{"compound": "rhombohedral NbMo7", "space_group": "#166", "system": "point defect V_Nb^{×}, Mo-rich case, periodic cell with 32 atoms", "method": "PBEsol", "formation energy [eV]": 3.20}
{"compound": "monoclinic Ag2CdSiSeTe3", "space_group": "#8", "system": "point defect Te_Se^{×}, pure-element reservoirs, 32-atom supercell", "method": "MACE-MPA-0 (machine-learned potential)", "formation energy [eV]": 0.32}
{"compound": "tetragonal NaAlSe2", "space_group": "#122", "system": "point defect Al_Na^{×}, pure-element reservoirs, 32-atom supercell", "method": "PET-OMat-S (machine-learned potential)", "formation energy [eV]": 2.84}
{"compound": "monoclinic Sn5Ge8Si", "space_group": "#8", "system": "point defect V_Ge^{×} (site 1 of 8), pure-element reservoirs, 42-atom supercell", "method": "BEEF-vdW", "remark": "doubtful: it includes the strain energy of another functional's geometry", "formation energy [eV]": 0.73}
{"compound": "tetragonal YCu6Ge2", "space_group": "#123", "system": "point defect V_Cu^{×} (14-fold site), pure-element reservoirs, 36-atom supercell", "method": "PBEsol", "formation energy [eV]": 0.98}
{"compound": "orthorhombic ordered ZrI0.5Br2.5", "space_group": "#38", "system": "point defect V_Br^{×} (site 2 of 3), pure-element reservoirs, 32-atom supercell", "method": "rVV10", "formation energy [eV]": 3.87}
{"compound": "Zr2Ta2WC5", "space_group": "C2/m", "system": "neutral C vacancy (next to 2 Ta and 4 Zr), 30-atom cell, from the pure elements", "method": "PET-MAD-S 1.6 (machine-learned potential)", "formation energy [eV]": 1.09}
{"compound": "rhombohedral Pt5Pd3", "space_group": "#166", "system": "point defect V_Pt^{×} (site 1 of 3), Pd-rich case, periodic cell with 32 atoms", "method": "vdW-DF-C09", "remark": "doubtful: it includes the strain energy of another functional's geometry", "formation energy [eV]": 1.77}
{"compound": "tetragonal Ba2Au4Ga3Sn", "space_group": "#115", "system": "point defect V_Au^{×} (site 3 of 3), pure-element reservoirs, 30-atom supercell", "method": "MACE-MPA-0 (machine-learned potential)", "formation energy [eV]": 1.42}
{"compound": "orthorhombic Ca2TiO4", "space_group": "#70", "system": "point defect Ti_Ca^{×}, pure-element reservoirs, 28-atom supercell", "method": "PBEsol", "formation energy [eV]": 2.88}
{"compound": "tetragonal LaCoC", "space_group": "#131", "system": "point defect V_C^{×}, pure-element reservoirs, 24-atom supercell", "method": "BEEF-vdW", "remark": "doubtful: it includes the strain energy of another functional's geometry", "formation energy [eV]": 1.35}
{"compound": "hexagonal TiCrC2", "space_group": "#194", "system": "point defect V_Cr^{×}, pure-element reservoirs, 32-atom supercell", "method": "PBEsol", "formation energy [eV]": 4.96}
{"compound": "orthorhombic FeCo2PtNi4", "space_group": "#47", "system": "point defect V_Co^{×}, pure-element reservoirs, 32-atom supercell", "method": "PBEsol", "formation energy [eV]": 1.46}
{"compound": "SrCaSSe", "space_group": "R3m", "system": "neutral S vacancy, 28-atom cell, from the pure elements", "method": "rev-vdW-DF2", "remark": "doubtful: it includes the strain energy of another functional's geometry", "formation energy [eV]": 5.11}
{"compound": "hexagonal Y4ZnN3", "space_group": "#194", "system": "point defect H_i^{×}, pure-element reservoirs, 48-atom supercell", "method": "r²SCAN", "formation energy [eV]": -0.33}
{"compound": "orthorhombic W7Mo5", "space_group": "#65", "system": "point defect V_W^{×} (site 1 of 3), Mo-rich case, periodic cell with 24 atoms", "method": "HSE06", "remark": "doubtful: it includes the strain energy of another functional's geometry", "formation energy [eV]": 4.18}